First-principles data

LDA predicts that gallium nitride in No. 194 has an energy relative to the wurtzite structure of 594.4 meV/atom.

Stillinger-Weber (force field) gives zinc-blende cadmium sulfide in No. 216 an energy relative to the wurtzite structure of 0.00 meV/atom.